Computed values

LuAlB$_{2}$O$_{6}$ (space group R$\bar{3}$)
functional: SevenNet-0 (machine-learned potential)
heat of formation: -2.97 eV atom⁻¹

Zr$_{2}$Pd$_{2}$InP (space group I$\bar{4}$2d)
functional: DFT-PBEsol
heat of formation: -0.73 eV atom⁻¹

Sb$_{4}$SSe$_{3}$Te$_{2}$ (space group R3m)
functional: r²SCAN+D3(BJ)
cell volume per atom: 28.3 Å³/atom

CaHgGe (space group Pnma)
functional: vdW-DF-C09
remark: doubtful: it includes the strain energy of another functional's geometry
energy relative to the P63/mmc phase: -29.30 meV/atom